* anti-CdI2-type Ti2O [P-3m1], +1% uniaxial strain along [0001]: PET-OMat-S (machine-learned potential) atomic volume 12.4 Å^3/atom
* AlB6N7 [R3, rhombohedral]: TASK calculated Eg 5.52 eV
* Al3N2As [Cmc21, orthorhombic], +2.25% (001) biaxial strain: DFT-LDA reciprocal of the direction-averaged inverse hole effective mass 1.013 m₀
* K4NaLiB2P4 [Cm, monoclinic], at 1 GPa: r2SCANh calculated Eg^dir 2.808 eV, median energy of optical excitations 5.318 eV
* Gd2BiO2 [I4/mmm], +4.5% shear strain between [001] and [100]: HSE net magnetic moment μ 2.80 μB/atom
* Co2MnNi6 [C2/m, monoclinic]: GGA-PBEsol atomic volume 10.6 Å^3/atom
* GeSi8C [R3m, rhombohedral]: GFN1-xTB (tight binding) atomic volume 20.0 Å^3/atom
* Hf2TaGe2 [P4/mbm, tetragonal]: r²SCAN atomic volume 17.9 Å^3/atom
* WMoSSe2Te [P3m1, trigonal], +1% (0001) biaxial strain: r2SCAN+D3(BJ) strain energy 2.708 meV/atom, average in-plane stress (tensile positive) 2.134 GPa
* Hg3SeTe2 [C2, monoclinic]: LC-ωPBE calculated Eg^dir 5.726 eV
* Ca5Au4Mg [P4/mmm], +2.4% uniaxial strain along [001], other dimensions held: r2SCAN+D3(BJ) calculated Eg 0.00 eV
* Cu2GaFeO4 [P-6m2]: r²SCAN density ρ 5.921 g/cm3, ⟨dNN⟩ 1.877 Å, lattice parameter along the a axis 2.991 Å, cell parameter along the c axis 22.92 Å, avg. NN distance at the Fe site (6 neighbors) 2.025 Å
* Sc5Au3 [P4/mmm]: GGA-PBEsol formation energy per atom -0.59 eV per atom
* A15 Nb3Al [Pm-3n, cubic], at 4.5 GPa: HSE density of states within about 0.2 eV of the Fermi energy 1.200 states/eV per atom
* Pb2RuTaO6 [P4/mmm, tetragonal]: WC net magnetic moment μ 0.10 μB/atom
* In4Ga2AlP7 [R3m, rhombohedral]: SCAN+rVV10 electron effective mass 0.12 m₀
* RbLiMgSe2 [I-4m2, tetragonal]: DFT-LDA electron effective mass 0.22 m₀
* W2Ru5Al [Amm2, orthorhombic]: PET-OMat-S (machine-learned potential) bulk modulus B 265 GPa
* SiO2 [Cc, monoclinic], +1.5% shear, axes [010] and [001]: r²SCAN (remark: doubtful) reciprocal of the direction-averaged inverse hole effective mass 2.396 m₀
* MgSiBi2 [P4/mmm]: PET-OMat-S (machine-learned potential) softest optical mode frequency at q = 0 (negative if unstable) 33.11 cm⁻¹
* bcc Ar [Im-3m, cubic], at 4 GPa: rVV10 atomic volume 25.9 Å^3/atom
* L12 Pt3Ag: HSE (remark: doubtful) density of states within about 0.2 eV of the Fermi energy 0.550 states/eV per atom
* InAl2 [P-3m1], -3% biaxial strain in the (0001) plane: PET-MAD-S 1.6 (machine-learned potential) softest optical mode frequency at q = 0 (negative if unstable) 44.86 cm⁻¹
* C18H10S4 [P-1, triclinic]: r2SCAN+D3(BJ) electron effective mass 2.19 m₀